At the r²SCAN level, HgZnSeS [R3m] shows a formation energy of -0.52 eV/atom. According to r2SCAN+U, barium cuprate [Cmcm, #63] has a shear modulus of 36 GPa and a Young's modulus of 95 GPa. At the AMSET without the carriers' screening of phonons (r2SCAN's bands fitted to HSE06's, with spin-orbit coupling) level, SrPb2SnTe4 [R-3m, #166] (temperature: 900, bands: hse06, carriers: holes, doping: 19) shows a mobility of holes at 900 K by AMSET of 6 cm²/(V s), a mobility of holes at 900 K by AMSET along the second-best axis of 8 cm²/(V s), a share of polar phonons in the pure crystal's scattering of holes at 900 K of 96 %, a rate at which polar phonons scatter holes in the pure crystal at 900 K of 383.5 per ps, a mobility with 10¹⁹ holes per cm³ at 900 K by AMSET of 6 cm²/(V s) and a conductivity with 10¹⁹ holes per cm³ at 900 K by AMSET of 9 S/cm. At the r²SCAN level, Y2CuGe [Amm2, #38] shows a shear modulus of 50 GPa and a Young's modulus of 123 GPa. According to Boltzmann equation in the hybrid HSE06, SrLaMgRuO6 [Pc, #7] has a share of the lattice thermal conductivity that is tunnelling between modes at 300 K by the Boltzmann equation in HSE06 of 12.55 % and a mean width of the phonons, as a share of their frequency, at 300 K by the Boltzmann equation in HSE06 of 2.66 %. According to HSE06, Ca4HfZrO8 [Pbam] has a calculated band gap of 5.44 eV. At the HSE06 level, Zr3O3N2 [Cmcm, #63] shows a lattice thermal conductivity along a at 300 K by the Boltzmann equation in HSE06 of 16.32 W/(m K), a lattice thermal conductivity along b at 300 K by the Boltzmann equation in HSE06 of 12.77 W/(m K), a lattice thermal conductivity along c at 300 K by the Boltzmann equation in HSE06 of 17.90 W/(m K), a free path beyond which half of the heat is carried at 300 K by the Boltzmann equation in HSE06 of 92.7 nm, a mean lattice thermal conductivity with one isotope of each element at 300 K by the Boltzmann equation in HSE06 of 15.84 W/(m K) and a share of the heat-carrying phonons' scattering that is by four-phonon collisions at 300 K by the Boltzmann equation in HSE06 of 4.7 %. At the r²SCAN level, Zr9Pt11 [I4/m, #87] shows a magnetic moment of 0.00 μB/atom.